Calculated properties

an O vacancy in amorphous In-Ga oxide (In:Ga = 1:5), 180-atom sample no. 2, Fermi level at the conduction band minimum, against ½O2
functional: HISS
remark: a learned potential made the glass; not checked against measurements
formation energy of the most stable site plus percolation barrier for migration, charge +2: 5.35 eV

Si(100)-(2×1) surface with every surface dimer terminated by one H per atom, etch step (*Ge)2(*SiH)SiH + H2O2(g) → (*Ge)2SiH(OH) + *SiH(OH) (H2O2 breaking the Si-Si dimer bond; Ge in place of two of the site's Si neighbours), surface area of 1.18 nm² per cell
functional: rev-vdW-DF2//r²SCAN+rVV10
remark: not checked against measurements; other bonds change too
energy of the product relative to the separated reactants: -4.77 eV

HfZrO₄ in Pc, germanium dopant on a hafnium site, polar orthorhombic phase, Hf and Zr in alternate (001) planes, charge -1, spin 1/2, about C1 symmetry, nucleus: Ge with 3 O at 1.85 to 1.93 Å, part of the defect and with the most spin
functional: DFT-HSE06
remark: this charge is never the stable one
Voronoi spin population of the atom: 0.473 electrons
local s-channel spin population (PAW-sphere projection): 0.311 electrons
l = 1 component of the spin population in the atom's PAW sphere: 0.119 electrons

the gas-phase dissociative ionization e⁻ + AlMe2(NEt2) → AlMe2 + NEt2⁺ (rearranged) + 2 e⁻
functional: B2GP-PLYP-D3(BJ)//ωB97X-D3(BJ)
remark: not checked against measurements
0 K thermochemical limit for the reaction: 9.11 eV

Ta₂N in P3̄1m, vacancy-assisted cobalt migration, replacing tantalum, with a tantalum-site vacancy as its partner
functional: optB86b-vdW on r²SCAN geometries
remark: the same calculation in r2SCAN missed its lab check; a lower path may be missing
diffusion activation energy at constant vacancy concentration: 2.62 eV

clean (110) surface of tungsten, reaction HfCp(NMe2)3 → C11H22HfN3* + H* (by C-H scission; HfCp(NMe2)3 = (cyclopentadienyl)tris(dimethylamido)hafnium) at a full inhibitor layer of butanal (bound by butanal → C4H7O* + ½ H2; 4.0 per nm²), less one molecule per cell,, A = 1.48 nm² per cell
functional: r²SCAN+rVV10
Bader net atomic charge of the reacting W at the saddle point: 0.26 e
Bader net atomic charge of the reacting C at the saddle point: 0.32 e
Bader net atomic charge of the reacting H at the saddle point: -0.03 e

Ta in place of one Al atom 2.1 Å below the Al/Co-terminated CoAl(110) surface
functional: rev-vdW-DF2
remark: this method missed its lab check on pure metals
substitution energy of Ta for Al relative to bulk Ta and bulk Al: 0.25 eV
energy change on moving the impurity to this site from an equivalent site 4.1 Å below the surface: -0.40 eV

isolated neutral Y–Ag diatomic system, pair potential normalized to the Coulomb repulsion of the bare nuclei, lowest electronic state obtained
functional: scalar-relativistic r²SCAN
remark: not checked against measurements
screening function χ at an internuclear separation of 1.3 Å: 0.00259
screening function χ at an internuclear separation of 1.4 Å: 0.00182
screening function χ at an internuclear separation of 1.5 Å: 0.00127
screening function χ at an internuclear separation of 1.6 Å: 0.000878
screening function χ at an internuclear separation of 1.8 Å: 0.000391
screening function χ at an internuclear separation of 2 Å: 0.000123

gaseous BrF, name: bromine monofluoride
functional: ωB97M-V without VV10//ωB97X-D3(BJ)
total dipole moment: 1.44 D

InGaZnO4 in P2/m, Zn on Ga's site next to Zn on Ga's site, Ga and Zn ordered in rows, charge -1, spin 1/2, about Cs symmetry, nucleus: In with 6 O at 2.16 to 2.21 Å, 3.28 Å from the atom with the most spin
functional: r²SCAN on HSE06 geometries
remark: the isotropic part lacks core polarization
isotropic part of the ¹¹⁵In hyperfine interaction: -15.5 MHz
b(¹¹⁵In) (A∥ = a + 2b): -0.09 MHz

hexagonal GaN, cadmium dopant on a gallium site neighboring a missing nitrogen atom, spin state with total moment 1 μB for defect charge +1 and 0 μB for defect charge 0
functional: r²SCAN + one-dimensional multiphonon theory with HSE06 coupling
remark: one charge is never the lowest (negative U); such values missed their lab check badly, and real capture can be far faster
direct MPE hole capture cross section at 300 K (initial charge 0): 2.7e-18 cm²

isolated neutral Kr–Nb diatomic system, lowest state found, E(AB) − E(A) − E(B)
functional: scalar-relativistic r²SCAN
remark: not checked against measurements
interatomic potential energy U(r) at r = 2.2 Å: 1.457 eV
interatomic potential energy U(r) at r = 2.4 Å: 0.469 eV
interatomic potential energy U(r) at r = 2.6 Å: 0.082 eV
interatomic potential energy U(r) at r = 2.8 Å: -0.046 eV

monoclinic HfO₂ in P2₁/c, lanthanum dopant on a hafnium site
functional: DFT-HSE06
remark: not checked against measurements
highest thermodynamically stable charge state: 1 e
lowest stable charge state q: -1 e

amorphous Al₂O₃ surface with an OH density of 7.2 nm⁻², reaction O-H* + MoCl5 → O-MoCl4* + HCl at a full inhibitor layer of butyl(dimethylamino)dimethylsilane (bound by SiMe2(nBu)(NMe2) + H* → SiC6H15* + C2H7N; 2.7 per nm²), 10 Pa gas pressure, 1.11 nm² cell
functional: transition-state theory on optB88-vdW//r²SCAN+rVV10
remark: not checked against measurements; a higher saddle may lie on the way; from a constrained structure, not a true saddle; one patch of a glass that a learned potential made; the slab has a lower form; with estimated vibrations
decadic logarithm of the rate coefficient in s⁻¹ for reaction out of the adsorbed state at 400 °C: -14.0

Tl substituting for Au at the Σ7 (321)[-111] symmetric tilt grain boundary in fcc Au, 0.32 nm² of boundary per Tl atom, tensile test along the boundary normal at T = 0 K, in-plane lattice constants held fixed, 44-site bicrystal, shortest in-plane dimension 5.1 Å, boundary separation 12 Å, zero strain at the length of the solute-free bicrystal
functional: DFT-r2SCAN
remark: a rearranged structure's, as it gave way in part first, so it may depend much on the loading steps
distance between the Au-Au neighbours that the load stretches most (at the highest stress): 4.92 Å
radius of the largest void, to the nearest nucleus (at the highest stress): 2.6 Å
largest lateral slip between neighbouring atoms (at the highest stress): 2.0 Å

hydroxylated α-cristobalite SiO₂(101) with 4.9 single silanols per nm², reaction O-SiMe3* + BCl3 → O-BCl2* + SiMe3Cl (inhibitor's displacement; following O-H* + SiMe3(NMe2) → O-SiMe3* + HNMe2; the grafted Si is bonded to one O of the surface), A = 1.63 nm² per surface cell
functional: ωB97M-V//r²SCAN+rVV10
remark: not checked against measurements
barrier height referenced to the adsorbed state: 1.74 eV
ΔE‡ measured from the infinitely separated reactants: 1.05 eV
reverse reaction barrier relative to the adsorbed product state: 1.96 eV
Ea,overall incl. desorption (largest energy increase from any state to a later one): 1.74 eV

wurtzite-phase GaN (0001) layer between two grounded Si-terminated NiSi₂ (111) contacts, 8 cation planes thick, fluorite-type NiSi2 strained to fit the film, abrupt single-domain model, at the interface that the polarization points toward
functional: r²SCAN+rVV10
remark: not checked against measurements
interplanar distance from the film's interfacial cation layer to the nearest electrode plane: 2.25 Å
buckling of the interfacial electrode plane: 0.02 Å
Bader charge summed over the near half of the electrode, per interface area: -1.32 e/nm²
Bader atomic charge averaged over the film's outermost N atoms: -1.58 e
maximum height of the film's N atoms above its outermost cation plane: -0.67 Å

NH₂/NH-terminated β-Si₃N₄(0001) (6.0 NH₂/nm², 6.0 NH/nm²), etch step (*N)2(*NH)HfF + HF(g) → (*N)2HfF2···*NH2 (HF adding across the Hf-N back bond (to *NH); Hf in place of the reacting Si atom; the site also has a dative bond to *NH), simulation cell of 1.50 nm²
functional: r²SCAN+rVV10
remark: so low a frequency is only rough
lower bound for the imaginary wavenumber at the transition state: 130 1/cm

gas-phase dissociation Si(OMe)4⁺ → Si(OMe)3 + OCH3⁺ (rearranged)
functional: ωB97M-V//ωB97X-D3(BJ)
remark: not checked against measurements
D(0 K): 2.90 eV

cyclo[CCCHCHCHCH]* + O* → cyclo[CCCCHCHCH]* + OH* on Ir(111)
functional: optB88-vdW//rev-vdW-DF2
remark: not checked against measurements
ΔrE for separately adsorbed species: 0.93 eV

N on O's site in amorphous In-Ga-Zn oxide (In:Ga:Zn = 2:2:1), at an O site originally bonded to Ga at 1.82 Å, Ga at 1.86 Å, Zn at 1.95 Å
functional: DFT-r2SCAN
remark: a learned potential made the glass; not checked against measurements, and a related check on crystals missed; a single hole may be bound too weakly; one site in one model
effective electron–electron correlation energy U: 1.13 eV

an extra Pt atom in amorphous Pd78Cu6Si16, relaxed from the largest voids, mean over sites
functional: RPBE on r²SCAN geometries
remark: not checked against measurements; a learned potential made the glass; other atoms move most in some hops
insertion energy at the transition state of the easiest hop, with respect to bulk Pt: 1.06 eV

the reaction AlH2(acac)* → AlH(acac)* + H* on Ni(111), acac: acetylacetonate
functional: rev-vdW-DF2
remark: this method puts whole depositions too far uphill; a bond is so stretched that an adsorbate may be little more than its pieces; a pose with a barely broken bond is lower
ΔrE for separately adsorbed species: -0.84 eV

anatase-phase TiO₂ with 1 Ti replaced by Ta and 1 O replaced by N in a cell of 8 formula units, minimum-energy configuration among those tried, stress σ = 0, SG Cm, ideal anatase axes a ≤ b
functional: DFT (LDA)
remark: the same calculation in PBEsol on the r2SCAN+rVV10 structure missed its lab check
electronic contribution to the permittivity along a: 6.75
b-axis optical permittivity: 7.40
high-frequency relative permittivity parallel to the c axis: 6.38

aqueous conversion of [Co(SO4)(H2O)5] (octahedral, quartet, ligand bound by 1 sulfuryl O) to [Co(SO4)(H2O)4] (octahedral, quartet, ligand bound by 2 sulfuryl O), balanced by liquid water; ligand, in any protonation state: sulfate
functional: r²SCAN-D4/SMD//B3LYP-D4 with no outer waters
remark: not checked against measurements
Gibbs energy change under standard-state conditions at 25 °C: 10.9 kJ/mol

a-InGaZnO (In:Ga:Zn = 1:3:6), O atom (bonded to 1 Ga and 2 Zn; 2.66 Å from the defect) at interstitial H (charge -1; as H on metal; nearest metals Zn at 1.7 Å, Zn at 1.7 Å, Ga at 2.6 Å, Zn at 2.7 Å and Ga at 3.0 Å)
functional: DFT-r2SCAN
remark: not checked against measurements; a learned potential made the glass; usually not the lowest form at this charge; without the cell's charged background, about 0.2 eV higher per unit of positive charge; with the core hole its sign may differ
O 1s binding energy shift in the initial-state approximation, relative to the O mean in the pristine film: -0.47 eV
initial-state contribution to the O 1s binding energy shift, referenced to the same atom with no defect present: -0.35 eV

elementary step TaI₅* + SiI₃* → TaI₄* + SiI₄* on Si-terminated TaSi₂(101̄2)
functional: r²SCAN+rVV10//rev-vdW-DF2
remark: the same calculation in rev-vdW-DF2 missed its lab check; close to its periodic image, so may depend on the cell's size; a lower path, on which other bonds change too, may exist; the barrier may be far too high, as the path may not begin at the reactant's lowest pose; further bonds break past the saddle
energy barrier measured from the isolated adsorbed reactants: 0.87 eV

h-BN-like bulk AlN (layers kept flat) with 8.33 cat.% Y overall and alternating Y-containing and Y-free basal planes, fully relaxed Al₄₄Y₄N₄₈ supercell
functional: r²SCAN+rVV10
effective coordination number around Al: 4.4
average bond length lav of Al: 1.955 Å
effective coordination number around Y: 4.9
average bond length lav of Y: 2.177 Å
effective coordination number around N: 4.4
average bond length lav of N: 1.965 Å

BN in F-43m, vacancy of B, charge -2, spin 1/2, about C3v symmetry, nucleus: B with 4 N at 1.47 to 1.60 Å, 3.06 Å from the atom with the most spin, mean of 6 alike
functional: r²SCAN on HSE06 geometries
remark: in a test radical the isotropic part was over 25% off the all-electron value
isotropic component of the boron-11 hyperfine interaction: -2.82 MHz
axial part b of the boron-11 hyperfine tensor (where A∥ = a + 2b): 0.65 MHz

a-InGaZnO (In:Ga:Zn = 3:2:1), Ga atom (neighbours O at 1.82, 1.82 and 1.87 Å; nearest metal In at 3.20 Å; 1.78 Å from the defect) with the most spin in its sphere at an O vacancy (charge +1; the missing O was bonded to 1 In and 2 Ga; nearest metals Ga at 1.8 Å, Ga at 2.1 Å, In at 2.6 Å, Ga at 3.3 Å and Zn at 3.6 Å)
functional: HSE06 on r²SCAN geometries
remark: a learned potential made the glass; it may ionize in a larger cell; this form is never the stable one in HSE06
l = 0 component of the spin population in the atom's PAW augmentation sphere: 0.088 electrons
p contribution to the atom's net spin in its projector augmented-wave (PAW) sphere: 0.096 electrons
nd↑ − nd↓ in the atom's PAW sphere: 0.008 electrons

low-k organosilicate glass (SiCOH) with a 2:3 CH3:Si ratio (Si₂₇C₁₈O₄₅H₅₄ supercell), one NH3 molecule, one amorphous cell, at the diffusion path's bottleneck, nearest atom 1.74 Å from its center in the gas-free matrix, minimum penetrant–matrix distance H–H 2.08 Å
functional: rev-vdW-DF2 on r²SCAN+rVV10 geometries
remark: not checked against measurements; the glass is a bond-switching model; a lower path may be missing; the top is approximate, as no saddle converged
permeation barrier (highest point on the lowest-barrier path through the glass, relative to the free gas): 0.19 eV
energy barrier for diffusion along the easiest path through the glass (highest point minus lowest-energy site): 0.66 eV

defect-free O site near the all-amorphous interface of SiO₂ on InGaZnO₄, 3.1 Å into the amorphous InGaZnO4 from interface 2, total charge +1, reaction: O-H → H on another O, sought towards the channel's middle
functional: DFT-HSE06
remark: one path at one site in one model; the reactants have a lower arrangement; not checked against measurements
ETS − EIS: 0.11 eV
reaction energy: 0.00 eV